Calculated properties

formula	case	theory	remark	result
a (100) superlattice of anatase TiO2 and GeO2	2 and 1 cation planes in turn, stress-free, space group Imma	r²SCAN+rVV10	not checked against measurements	Ge-site ECoN 6; maximum displacement d_max of Ge from its ideal site 0.03 Å; maximum displacement d_max of O from its ideal site 0.13 Å
Ge-Ce co-doped m-ZrO2 (P21/c), 3.12 cat% Ge and 3.12 cat% Ce	cell and ions relaxed to zero stress, single Zr30GeCeO64 SQS cell	r²SCAN+rVV10	-	effective coordination of Ge atoms 5.6; average bond distance of Ge to its bonded neighbors 1.929 Å; effective coordination of Zr atoms 6.6; average bond distance of Zr to its bonded neighbors 2.138 Å; effective coordination of Ce atoms 6.6; average bond distance of Ce to its bonded neighbors 2.245 Å